Calculated properties

At the PBEsol level, Cr substituting for Fe in FePd5Au2 in I4/mmm (1 in 4) shows an electronic density of states near the Fermi level (within about 0.4 eV) of 1.061 states/eV per atom, a DOS spin polarization near EF of -15.27 % and a maximum atom-resolved spin moment of 3.393 Bohr magnetons. At the PBEsol level, a neutral Cu antisite on the Pt site (CuPt) in PtAu2Cu3 in C2/m (cell size N_atoms = 36) shows an electronic density of states near the Fermi level (within about 0.4 eV) of 0.295 states/eV per atom. According to rVV10, ZrS2I2 in C2/m has a formation energy per atom of -1.22 eV/atom. According to WC, CsCl-type ScZn has an electronic density of states near the Fermi level (within about 0.2 eV) of 0.977 states/eV per atom and an average Fermi velocity of 3.393 10⁵ m/s. At the r2SCAN level, PbSnTe2(11-20) in R3m (6.6 Å thick film) shows an E_vac − E_VBM of 4.58 eV. At the PBEsol level, a thin film exposing the (10-11) face of Ta2W3Mo2 (film thickness ~11 Å, plane indexed on the ordered lattice) shows a workfunction of 3.96 eV. According to PBEsol, the (010) facet of Sr2SiO4 (strontium orthosilicate) in Fddd (12.7 Å thick film) has an E_vac − E_VBM of 4.93 eV. According to MACE-MPA-0 (machine-learned potential), a neutral vacant P site (VP) (next to 3 Al and 1 In) in ordered In1.5Al0.5NP in P3m1 (32-atom supercell, referenced to the pure elements) has an E_f of 3.14 eV. At the revTPSS level, Na3AsS4 in Pmn21 shows a median photon energy hν for optical transitions of 6.685 eV. According to PBEsol, the (11-20) surface of Mn2Fe5Co in R3m (6.0 Å film) (remark: doubtful) has an electronic density of states near the Fermi level (within about 0.2 eV) of 1.361 states/eV per atom, a DOS spin polarization near EF of -5.43 % and a maximum atom-resolved spin moment of 3.040 Bohr magnetons. At the OFR2 level, a neutral Nb antisite on the Ti site (NbTi) (next to 6 Al, 2 Nb and 6 Ti) in Ti3Nb2Al2 in R-3m (28-atom supercell, referenced to the pure elements) (remark: doubtful: it includes the strain energy of another functional's geometry) shows an E_f of 0.19 eV. According to LC-ωPBE, Ga substituting for Ge (GaGe) in SrZrGe2O7 in C2 (substitution level 1/6) has a theoretical highest occupied to lowest unoccupied eigenvalue gap of 8.017 eV, a net μ_spin per cell of 1 Bohr magnetons and a maximum atom-resolved spin moment of 0.816 Bohr magnetons.